First-principles data

At the vdW-DF-cx level, Ca2CdSi (space group Fm-3m) shows a DOS near E_F (about ±0.2 eV) of 0.311 states/eV per atom and a Fermi-surface average of v_F of 4.516 10⁵ m/s.
At the LDA+U level, Nd3SiN (space group Pm-3m, No. 221) shows a DOS near E_F (about ±0.2 eV) of 0.570 states/eV per atom, a spin polarization ratio near the Fermi energy of 25.73 % and a largest local spin magnetic moment μ_spin of 2.926 μ_B.
At the HSE level, V3Ag (space group Cmmm, No. 65) shows a DOS near E_F (about ±0.2 eV) of 0.613 states/eV per atom and a Fermi-surface average of v_F of 5.026 10⁵ m/s.
According to HSE, B2Al2P3Sb (space group R3m, No. 160) has a DOS near E_F (about ±0.2 eV) of 0.188 states/eV per atom.
According to TASK, CsNaMoCl6 (space group P312, No. 149) (under biaxial strain of +1.2% in the (0001) plane) (remark: doubtful: the run may have ended in a false, metastable or unconverged electronic or spin state) has a DOS near E_F (about ±0.2 eV) of 0.866 states/eV per atom, a spin polarization ratio near the Fermi energy of 100 % and a largest local spin magnetic moment μ_spin of 1.920 μ_B.
At the SCAN level, SrNiCuGa (space group R3m) shows a DOS near E_F (about ±0.2 eV) of 0.500 states/eV per atom and a Fermi-surface average of v_F of 5.804 10⁵ m/s.
At the DFT-LDA level, SrCaPdGa (space group Amm2, No. 38) shows a DOS near E_F (about ±0.2 eV) of 0.632 states/eV per atom and a Fermi-surface average of v_F of 4.234 10⁵ m/s.
According to HSE, Pb2Si3C4Ge (space group R3m) (at 6 GPa) has a DOS near E_F (about ±0.2 eV) of 0.085 states/eV per atom.
At the GGA-PBEsol level, SnGe3 (space group I-42d, No. 122) shows a DOS near E_F (about ±0.2 eV) of 0.026 states/eV per atom.
At the LAK level, SrAuZn2Sn (space group I4mm, No. 107) shows a DOS near E_F (about ±0.2 eV) of 0.328 states/eV per atom.
According to r²SCAN, CaRhCoP2 (space group I-4m2, No. 119) (shear strain of +1.5% between the [110] and [001] directions) has a DOS near E_F (about ±0.2 eV) of 0.448 states/eV per atom, a spin polarization ratio near the Fermi energy of 24.92 %, a largest local spin magnetic moment μ_spin of 1.107 μ_B, an energy relative to the unstrained structure of 0.912 meV per atom and a shear stress σ_s of 1.308 GPa.
At the rMGGAC level, Zr4C2SbTe (space group P-6m2) shows a DOS near E_F (about ±0.2 eV) of 0.357 states/eV per atom.
According to HISS+SOC, HfNiCuIn (space group F-43m, No. 216) (under biaxial strain of -2% in the (001) plane) has a DOS near E_F (about ±0.2 eV) of 0.272 states/eV per atom, a Fermi-surface average of v_F of 6.045 10⁵ m/s, an energy relative to the unstrained structure of 7.456 meV per atom and an average in-plane stress (σ_xx + σ_yy)/2 (tensile > 0) of -3.775 GPa.
At the r²SCAN+SOC level, Ti4W (space group R-3m, No. 166) shows a DOS near E_F (about ±0.2 eV) of 1.179 states/eV per atom.
According to HSE, Ti3TaGa2C2 (space group P3m1, No. 156) has a DOS near E_F (about ±0.2 eV) of 0.268 states/eV per atom.
At the GGA-PBEsol level, Mg4HfAg (space group P4/mmm) shows a DOS near E_F (about ±0.2 eV) of 0.568 states/eV per atom, a ħω_p (directional average) of 5.256 eV, an intraband plasma frequency ω_p (E ∥ ab) of 5.611 eV, a ħω_p,c of 4.463 eV, a direction-averaged resistivity scaling figure of merit (ρ_0λ) of 11.47 10⁻¹⁶ Ω m² and a resistivity–mean free path product in the basal plane of 10.18 10⁻¹⁶ Ω m².
According to rMS-RPBEl, AuPd2Zn (space group P4/mmm) has a DOS near E_F (about ±0.2 eV) of 0.518 states/eV per atom.
According to HSE, 1T-PdSe2 (shear strain of +1.5% between the [0001] and [1-100] directions) has a DOS near E_F (about ±0.2 eV) of 0.293 states/eV per atom, a Fermi-surface average of v_F of 4.953 10⁵ m/s, an energy relative to the unstrained structure of 0.134 meV per atom and a shear stress σ_s of 0.216 GPa.
According to HSE12, TaNbMn (space group Imma, No. 74) (constrained to the TaVMn lattice) (remark: doubtful: it relaxed to a cell whose proportions differ from the given one's by over 8%) has a DOS near E_F (about ±0.2 eV) of 0.334 states/eV per atom.
According to GGA-PBEsol, La2PtNiZn4 (space group Amm2, No. 38) (constrained to the La2PtAuZn4 lattice) has a DOS near E_F (about ±0.2 eV) of 0.575 states/eV per atom.
At the HSE level, Zn3Si (space group P6_3/mmc, No. 194) shows a DOS near E_F (about ±0.2 eV) of 0.321 states/eV per atom.
At the PBEsol+U+SOC level, EuC2 (space group I4/mmm, No. 139) shows a DOS near E_F (about ±0.2 eV) of 0.615 states/eV per atom, a largest local spin magnetic moment μ_spin of 6.501 μ_B and a largest single-atom μ_orb (magnitude) of 0.022 μ_B.
Experiment gives unstrained RuO2 (P42/mnm) a plasma energy of 5.22 eV (Drude term of Drude-Lorentz fit, bulk). According to GGA-PBEsol, RuO2 (space group P4_2/mnm, No. 136) (uniaxial strain ∥ [100]: +1%) has a DOS near E_F (about ±0.2 eV) of 0.588 states/eV per atom, a ħω_p (directional average) of 3.643 eV, a direction-averaged resistivity scaling figure of merit (ρ_0λ) of 11.65 10⁻¹⁶ Ω m², an energy relative to the unstrained structure of 0.275 meV per atom and a tension-positive uniaxial stress of 0.892 GPa.
As measured, MnAu2 (I4/mmm) has an ordered moment of 3.04 μB (tetragonal, for Mn, 290 K). According to HSE, MnAu2 (space group I4/mmm, No. 139) has a DOS near E_F (about ±0.2 eV) of 0.301 states/eV per atom, a spin polarization ratio near the Fermi energy of -21.82 % and a largest local spin magnetic moment μ_spin of 4.440 μ_B.
According to optB88-vdW, Ta2ZrWC3 (space group R3m, No. 160) (constrained to the Ta2NbWC3 lattice) has a DOS near E_F (about ±0.2 eV) of 0.441 states/eV per atom.
At the r²SCAN level, Nb4Ge3Sn (space group Pm, No. 6) shows a DOS near E_F (about ±0.2 eV) of 0.613 states/eV per atom.
At the vdW-DF3-opt2 level, TaNb3Se2 (space group P4mm, No. 99) (ε_biax = +3% in the (001) plane, all other strains zero) shows a DOS near E_F (about ±0.2 eV) of 0.579 states/eV per atom, an energy relative to the unstrained structure of 34.57 meV per atom and an average in-plane stress (σ_xx + σ_yy)/2 (tensile > 0) of 9.437 GPa.
At the v2-sregTM level, Si4Ge3Sn (space group Cm, No. 8) shows a DOS near E_F (about ±0.2 eV) of 0.022 states/eV per atom.
At the DFT-LDA level, TaMoInC (space group P-3m1, No. 164) shows a DOS near E_F (about ±0.2 eV) of 0.506 states/eV per atom.
According to r²SCAN, Nb5Ru (space group P4/mmm, No. 123) (uniaxial strain ∥ [100]: +0.8%) has a DOS near E_F (about ±0.2 eV) of 0.765 states/eV per atom, an energy relative to the unstrained structure of 0.512 meV per atom and a tension-positive uniaxial stress of 1.391 GPa.
At the GGA-PBEsol level, WTiO4 (space group Imm2, No. 44) shows a DOS near E_F (about ±0.2 eV) of 0.292 states/eV per atom, a G_VRH of 32.61 GPa, a VRH-averaged elastic modulus E of 87.06 GPa, a ν_VRH of 0.335, a longitudinal wave velocity of the polycrystalline aggregate of 5.077 km/s and a speed of sound (shear waves, polycrystal) of 2.528 km/s.
At the rMS-RPBEl level, BaSrCa2Li (space group P4/mmm) (on the lattice of BaSrCa2Cu) shows a DOS near E_F (about ±0.2 eV) of 1.294 states/eV per atom.